## amorphous 5:1:3 indium-gallium-zinc oxide, O atom (neighbours Ga at 1.87 Å (which has 5 O), In at 2.06 Å (5 O), In at 2.12 Å (5 O); 2.68 Å from the defect) at an O vacancy holding two H (charge 0; as two H on metals; the missing O was bonded to 3 In and 1 Zn; nearest metals In at 1.9 Å, In at 2.5 Å, In at 2.5 Å, Zn at 2.6 Å and In at 3.6 Å)
DFT (r2SCAN) results
remark: not checked against measurements; a learned potential made the glass; with the core hole its sign may differ
initial-state chemical shift of the O 1s binding energy from its mean in the defect-free film: -0.97 eV
defect-induced initial-state shift in the O 1s binding energy of the same atom: -0.74 eV

## a-InGaZnO₄ at a low density of 4.75 g/cm³, O atom (bonded to 1 Ga and 2 Zn; 2.93 Å from the defect) at interstitial H (charge -1; as a hydroxyl; nearest metals Zn at 2.5 Å, Zn at 2.5 Å, Zn at 3.2 Å, Ga at 3.6 Å and In at 3.6 Å)
LAK on r²SCAN geometries results
remark: such values missed their lab check; a learned potential made the glass; metals trap two of the electrons, and in HSE06 such forms are almost never as stable as charge +1
nuclear quadrupole coupling constant C_Q of ¹⁷O: 5.14 MHz

## bare Mo(110), reaction [C6H17N2Si]* + MoCp2H2 → H* + [C6H17N2Si]MoH(C5H5)2* (MoCp2H2 = bis(cyclopentadienyl)dihydridomolybdenum) at a full inhibitor layer of bis(dimethylamino)dimethylsilane (bound by SiMe2(NMe2)2 → SiC6H17N2* + ½ H2; 2.0 per nm²), 1.54 nm² cell
rev-vdW-DF2//r²SCAN+rVV10 results
remark: not checked against measurements; a structure isn't fully relaxed; from a constrained structure, not a true saddle; other bonds change too
ETS relative to the separated reactants: 2.45 eV
transition-state energy relative to the adsorbed state: 3.07 eV

## gaseous GeEtCl3, name: trichloro(ethyl)germane
r²SCAN-D4//ωB97X-D3(BJ) results
remark: not checked against measurements
vertical IE: 10.43 eV
IP_ad: 9.83 eV
adiabatic electron affinity (AEA): 1.39 eV
vertical detachment energy of the anion: 3.05 eV